Calculated properties

L21 TbAu2In, neutral In vacancy, at the In-rich extreme; r2SCAN meta-GGA (remark: ends as Au on In's site beside a vacancy of Au); ΔEf 1.23 eV